DFT results

L10 manganese aluminum, (001) surface plane, top layer Mn, then Al and, on the other side, top layer Al, then Mn
functional: r2SCAN
average surface energy: 2.02 J m-2
tensile surface stress averaged over both faces and all in-plane directions: 0.1 N/m

LaRu3B2 in #191, (11-21) surface plane, top layer a half-occupied layer of Ru, then LaRu2B2
functional: r2SCAN
electron work function: 3.4 eV

EuIn2P2 in #194, (10-10) surface plane, top layer In (out of InP), then P (out of InP) and Eu
functional: r2SCAN+rVV10
surface formation energy: 0.8 J m-2

Gd2Cu2In in #127, (110) surface plane, top layer a half-occupied layer of In, then Gd
functional: r2SCAN
electron work function: 3.7 eV